DFT results

Task: estimate the PET-OMAD-S (machine-learned potential) result for In substituting for Ta in TaPd2 (space group Immm) (1 in 9).
Answer: substitution energy 0.5 eV

Task: estimate the HSE06 hybrid DFT result for Mg substituting for Co (MgCo) in Co2HfSi2 (space group I4/mmm) (1 of 10 replaced).
Answer: substitution energy 2.4 eV

Q: What does DFT-LDA give for Cu substituting for Co (CuCo) (site 1 of 2) in MgCo (space group Fd-3m) (1 of 12 replaced) (remark: doubtful: it includes the strain energy of another functional's geometry)?
A: The substitution energy is 0.4 eV.

Task: estimate the r2SCAN+SOC result for Re substituting for Cu (ReCu) (site 2 of 2) in kesterite-type Cu2ZnGeTe4 (1 of 8 replaced) (remark: doubtful: it includes the strain energy of another functional's geometry).
Answer: substitution energy 3.2 eV

Task: estimate the PET-MAD-S 1.6 (machine-learned potential) result for Se substituting for Te (SeTe) (site 1 of 2) in Y8GaTe4S3 (space group R-3m) (1 of 8 replaced).
Answer: substitution energy -0.8 eV

Task: estimate the r2SCAN meta-GGA result for Al substituting for Pt (AlPt) in Ba4PtPd2 (space group I-42d) (1 of 4 replaced).
Answer: substitution energy 2.1 eV

Task: estimate the HSE06 hybrid DFT result for S substituting for O (3-fold site) in Rb2H2SeO2Cl4 (space group Cmc21) (1 in 8) (remark: doubtful: it includes the strain energy of another functional's geometry).
Answer: substitution energy 1.9 eV

Task: estimate the GGA-PBEsol result for Fe substituting for Ta in A15 Ta3Au (space group Pm-3n) (1 in 24).
Answer: substitution energy 0.4 eV

Q: What does r2SCAN+SOC give for Au substituting for Ag (AuAg) (next to 8 Ag and 4 Al) in Ag3Al (space group C2/c) (1 of 24 replaced) (remark: doubtful: it includes the strain energy of another functional's geometry)?
A: The substitution energy is -0.5 eV.

Task: estimate the SevenNet-0 (machine-learned potential) result for Sc substituting for Mg (ScMg) in MgMo3S4 (space group P-1) (1 of 4 replaced).
Answer: substitution energy -1.4 eV

Task: estimate the MACE-MPA-0 (machine-learned potential) result for Cu substituting for Ir (CuIr) in Mg4IrZn (space group I4/mcm) (1 of 8 replaced).
Answer: substitution energy 1.2 eV

Task: estimate the r2SCAN meta-GGA result for Sb substituting for Pd (SbPd) in MoSi2-type Ti2Pd (1 of 9 replaced).
Answer: substitution energy 0.6 eV